First-principles data

[r2SCAN] YSc2Ag2 in Cmcm: width of hyperbolic range = 0.00 eV, mean interband ε2 from 800 to 2500 nm = 31
[r2SCAN] Y3Mg3Pd2Au in P-62m: width of hyperbolic range = 0.00 eV, mean interband ε2 from 800 to 2500 nm = 40
[r2SCAN] HfNiAs in P-6m2, No. 187: width of hyperbolic range = 0.00 eV, mean interband ε2 from 800 to 2500 nm = 12
[r2SCAN] LaRhPdAl2 in P4/nmm, No. 129: width of hyperbolic range = 0.00 eV, mean interband ε2 from 800 to 2500 nm = 43